Simulation summary

With r²SCAN, we obtain for 4H-GaSe (remark: doubtful: it includes the strain energy of another functional's geometry) a formation energy per atom of -0.69 eV/atom. In the lab, GaSe (phase not stated) shows a formation enthalpy of -161.2 kJ/mol, or -0.8354 eV/atom.